{"formula": "Pd3Ni3Cd2N2", "sg": "P4mm", "xc": "PBE", "mass per unit volume [g/cm3]": 9.397, "average nearest-neighbour interatomic distance [angstrom]": 2.137, "cell parameter a [angstrom]": 4.055, "c-axis length [angstrom]": 8.039, "average nearest-neighbor distance at the 12-coordinate Cd site [angstrom]": 2.861}
{"formula": "L11 PtCu", "sg": "R-3m", "xc": "r²SCAN", "mass per unit volume [g/cm3]": 15.74, "average nearest-neighbour interatomic distance [angstrom]": 2.650, "cell parameter a [angstrom]": 2.716, "c-axis length [angstrom]": 12.82, "shortest interatomic distance involving Pt [angstrom]": 2.650, "experiment": "a = 2.7, c = 12.9 Å (L1_1 (rhombohedral, ordered)); PtCu (hongshiite, R-3m): density 15.63 g/cm³"}
{"formula": "Na4GeCS6", "sg": "Cm", "xc": "PBE", "mass per unit volume [g/cm3]": 2.090, "average nearest-neighbour interatomic distance [angstrom]": 2.237, "cell parameter a [angstrom]": 6.677, "b [angstrom]": 11.41, "c-axis length [angstrom]": 7.697, "conventional-cell β [°]": 91.58}
{"formula": "chalcopyrite CdSnP2", "sg": "I-42d", "xc": "PBEsol", "mass per unit volume [g/cm3]": 4.857, "average nearest-neighbour interatomic distance [angstrom]": 2.528, "cell parameter a [angstrom]": 5.887, "c-axis length [angstrom]": 11.57, "average nearest-neighbor distance at the 4-coordinate Cd site [angstrom]": 2.547, "experiment": "density 4.853 g/cm³ (chalcopyrite, X-ray), a = 5.9, c = 11.518 Å (chalcopyrite, 298 K)"}